Calculated properties

| compound | symmetry | system | method | intrinsic resistivity at 300 K [uOhm cm] |
|---|---|---|---|---|
| ZrRuCuZn | Pmmm | - | r²SCAN | 30.8 |
| Cu₅Ag | F4̄3m | - | PBEsol | 5.4 |
| Ta₃W₅ | I4̄m2 | - | PBEsol | 4.2 |
| HfPt₃ | Pm3̄m | at the lattice parameters of TiPt₃ | r²SCAN | 5.8 |
| RhPdCu₆ | P4/mmm | - | PBEsol | 7.3 |
| antiperovskite La₃CSn | - | - | PBEsol | 119.4 |
| AuPd₄In | P3m1 | - | PBEsol | 18.2 |
| ScMo2Al4 | I4/mmm | - | PBEsol | 20.5 |